Calculated properties

With r²SCAN, we obtain for cubic FeCoRuGe (F-43m) a Co–Ge nearest-neighbor distance of 2.53 angstrom, a Fe–Co nearest-neighbor distance of 2.53 angstrom and a Fe–Ru nearest-neighbor distance of 2.53 angstrom. Calculations on triclinic Cu7GaAl4 (P-1) with r²SCAN yield a Cu–Al nearest-neighbor distance of 2.50 angstrom and a Cu–Ga nearest-neighbor distance of 2.59 angstrom. With r2SCAN+rVV10, we obtain for rhombohedral C6H12PON3 (R3m) a C–H nearest-neighbor distance of 1.09 angstrom, a C–N nearest-neighbor distance of 1.47 angstrom and a P–O nearest-neighbor distance of 1.50 angstrom. Calculations on orthorhombic Ti2AlGe3 (Amm2) with r²SCAN yield an Al–Ge nearest-neighbor distance of 2.60 angstrom, a minimum Ge–Ge interatomic distance of 2.62 angstrom and a Ti–Ge nearest-neighbor distance of 2.64 angstrom. Calculations on monoclinic La5O4(TeO3)2Cl3 (C2/m) with r²SCAN yield a Te–O nearest-neighbor distance of 1.85 angstrom, a La–O nearest-neighbor distance of 2.32 angstrom and a La–Cl nearest-neighbor distance of 3.07 angstrom. With r²SCAN, we obtain for MnPd3Pt4 (C2/m) a Mn–Pt nearest-neighbor distance of 2.73 angstrom, a Pd–Pt nearest-neighbor distance of 2.74 angstrom, a minimum Pd–Pd interatomic distance of 2.75 angstrom and a minimum Pt–Pt interatomic distance of 2.75 angstrom. With r²SCAN, we obtain for orthorhombic Rh5Ga2P (Pbam) a Rh–P nearest-neighbor distance of 2.30 angstrom and a Rh–Ga nearest-neighbor distance of 2.48 angstrom. With r2SCAN+rVV10, we obtain for rhombohedral K3Tl4InBr8 (R-3m) a K–Br nearest-neighbor distance of 3.25 angstrom, an In–Br nearest-neighbor distance of 3.28 angstrom and a Tl–Br nearest-neighbor distance of 3.30 angstrom. Calculations on triclinic Li5Cr2V5O12 (P1) with r2SCAN+U yield a V–O nearest-neighbor distance of 1.98 angstrom, a Cr–O nearest-neighbor distance of 1.99 angstrom and a Li–O nearest-neighbor distance of 2.01 angstrom. Calculations on trigonal Ca3EuN2I2 (P3m1) with r²SCAN yield a Ca–N nearest-neighbor distance of 2.50 angstrom, a Eu–N nearest-neighbor distance of 2.56 angstrom and a Ca–I nearest-neighbor distance of 3.27 angstrom. Calculations on rhombohedral K4AtO6 (R-3c) with r²SCAN yield an At–O nearest-neighbor distance of 2.00 angstrom and a K–O nearest-neighbor distance of 2.69 angstrom. With r²SCAN, we obtain for tetragonal HfMnCo2 (P4/mmm) a Hf–Co nearest-neighbor distance of 2.62 angstrom and a Mn–Co nearest-neighbor distance of 2.62 angstrom. Calculations on orthorhombic CaNiAl (Pbcm) with r²SCAN yield a Ni–Al nearest-neighbor distance of 2.44 angstrom and a Ca–Ni nearest-neighbor distance of 2.82 angstrom. Calculations on triclinic C15H22AlNO (P-1) with r2SCAN+rVV10 yield a H–C nearest-neighbor distance of 1.08 angstrom, a minimum C–C interatomic distance of 1.22 angstrom, a N–C nearest-neighbor distance of 1.34 angstrom, a C–O nearest-neighbor distance of 1.47 angstrom and an Al–O nearest-neighbor distance of 1.89 angstrom. With r²SCAN, we obtain for tetragonal TiIr4Al5 (P4/mmm) an Ir–Al nearest-neighbor distance of 2.58 angstrom and a Ti–Al nearest-neighbor distance of 2.83 angstrom. With r²SCAN, we obtain for orthorhombic ZrCu2Zn10 (Fmmm) a Cu–Zn nearest-neighbor distance of 2.47 angstrom, a minimum Zn–Zn interatomic distance of 2.49 angstrom and a Zr–Zn nearest-neighbor distance of 2.99 angstrom.